Simulation summary

compound & space group & functional & net spin moment [μB/atom] \\
\hline
Nb$_{6}$GeSb & Pm$\bar{3}$ & r2SCAN & 0.00 \\
AgGaSiS$_{4}$ & I$\bar{4}$ & r2SCAN & 0.00 \\
Zr$_{3}$Sn & Pm$\bar{3}$m & r2SCAN & 0.00 \\
GaCl & Cmcm & r2SCAN & 0.00 \\
Mg$_{3}$NbON$_{3}$ & Cm & r²SCAN+rVV10 & 0.00 \\
PbCO3 & R3m & r2SCAN & 0.00 \\
OsSbTe & P2$_{1}$/c & r²SCAN+rVV10 & 0.00 \\
LiMg$_{2}$Ga$_{2}$ & R$\bar{3}$m & PBEsol & 0.00 \\
Li2Cd2GePo5 & C2 & HSE06 & 0.00 \\
CaCu$_{4}$Al$_{8}$ & I4/mmm & r²SCAN+rVV10 & 0.00 \\
BaMnAsF & P4/nmm & r²SCAN+rVV10 & 0.00 \\
PdBi$_{4}$I$_{2}$ & I4/mcm & r²SCAN+rVV10 & 0.00 \\
PbCN$_{2}$ & Pnma & r2SCAN & 0.00 \\
La$_{3}$Y$_{2}$Si$_{3}$ & P6$_{3}$/mcm & r2SCAN & 0.30 \\
RaSr$_{2}$Ca & P4/mmm & r2SCAN & 0.00 \\
ScZnSn & P6$_{3}$/mmc & r2SCAN & 0.00 \\
Sr$_{2}$NbSbO$_{6}$ & R3 & r2SCAN & 0.00 \\
BIBO (BiB$_{3}$O$_{6}$) & - & r2SCAN & 0.00 \\
InGaS2 & C2/m & r2SCAN & 0.00 \\
LuHg2 & P6/mmm & r²SCAN+rVV10 & 0.00 \\
LiMgCuBe$_{3}$ & R$\bar{3}$m & r2SCAN & 0.00 \\
SrPdCd$_{2}$ & Cmcm & PBEsol & 0.00 \\
Ca$_{4}$Ga$_{3}$Al$_{3}$O$_{12}$Te & P$\bar{4}$3n & r2SCAN & 0.00 \\
Ni$_{3}$Ga$_{4}$Ge$_{3}$ & Im$\bar{3}$m & r2SCAN & 0.00 \\
CaPd2Au & P4/mmm & r2SCAN & 0.00 \\
Ca$_{8}$SnO$_{6}$ & Cmmm & r2SCAN & 0.00 \\
LiNbB4 & Immm & PBE & 0.00 \\
YbPtZn & Pnma & r2SCAN & 0.00 \\
LuPO4 & Cmcm & r2SCAN & 0.00 \\
HfZnAl2 & P4/mmm & r2SCAN & 0.00 \\
KLaHg$_{2}$Se$_{4}$ & P$\bar{3}$m1 & r²SCAN+rVV10 & 0.00 \\
Th$_{3}$HgC & Pm$\bar{3}$m & PBEsol & 0.00 \\